## Mg3SSe2 (space group P3m1)
HSE12 results
calculated minimum direct band gap: 3.968 eV
mh* (harmonic average over directions): 0.754 mₑ

## orthorhombic FeZn5Cd intermetallic (space group Ama2)
DFT (PBEsol) results
total magnetic moment per atom: 0.15 μ_B/atom

## hexagonal ordered GaTe0.5Se0.5 (space group P-6m2)
HSE06+D3 results
D_calc: 5.162 g cm⁻³
average distance from each atom to its closest neighbor: 2.506 Å
a: 3.924 Å
c: 16.70 Å
Ga-site bond length averaged over the 4 nearest neighbours: 2.536 Å

## cubic Tl3SbBr6 (space group Fm-3m)
PET-OMat-S (machine-learned potential) results
wavenumber of the lowest-lying optical phonon at the Brillouin zone centre (negative if imaginary): -43.05 1/cm

## orthorhombic MnB4 (manganese boride) (space group Pnnm), ε = +2.25% along [100], all other strain components zero
r2SCAN meta-GGA results
average distance from each atom to its closest neighbor: 1.774 Å
shortest B–neighbor distance in the first coordination shell: 1.713 Å
largest B–ligand distance in the first coordination shell: 2.162 Å

## trigonal KCrOsO6 (potassium chromium osmium oxide) (space group P312)
PET-OMat-S (machine-learned potential) results
V/N: 15.6 A^3/atom

## rhombohedral LaInTeSe (space group R3m)
DFT (PBEsol) results
D_calc: 5.841 g cm⁻³
average distance from each atom to its closest neighbor: 3.112 Å
a: 4.423 Å
c: 23.17 Å
La-site bond length averaged over the 6 nearest neighbours: 3.094 Å

## IrCo6Pt5 (space group Cmmm)
HSE06 hybrid DFT results
remark: doubtful: it includes the strain energy of another functional's geometry
ΔEf: -0.36 eV per atom

## rhombohedral ZnGeAs2 (space group R3m)
PET-OMAD-S (machine-learned potential) results
ΔEf: -0.08 eV per atom
observed: ZnGeAs2 (I-42d): formation enthalpy = -73.2 kJ/mol, or -0.19 eV/atom

## monoclinic SbAs3Se6 (space group P21/m)
rev-vdW-DF2 results
effective mass of electrons: 0.20 mₑ

## cubic Fe7Ni intermetallic (space group Fm-3m)
SevenNet-l3i5 (machine-learned potential) results
remark: not the ground state
wavenumber of the lowest-lying optical phonon at the Brillouin zone centre (negative if imaginary): 100.5 1/cm

## monoclinic ordered Cs1.5K0.5AgP (space group Pm)
DFT (PBEsol) results
mh* (harmonic average over directions): 1.621 mₑ
GH: 8.06 GPa
VRH Young's modulus: 21.39 GPa
ν (Hill average): 0.327
polycrystalline longitudinal sound velocity: 2.596 km s⁻¹

## C2H3As (space group Cmc21)
RS-DDH+SOC results
calculated minimum direct band gap: 5.356 eV

## tetragonal CdAs2 (cadmium arsenide) (space group I4122)
DFT (PBEsol) results
calculated minimum direct band gap: 0.830 eV

## Au5PbGe (space group P4/mmm)
HSE06 hybrid DFT results
V/N: 20.0 A^3/atom

## cubic Au2CuSn intermetallic (space group Fm-3m), pressurized to 2 GPa
r2SCAN meta-GGA results
remark: without LO-TO splitting
maximum zone-center phonon frequency (no LO-TO splitting): 126 1/cm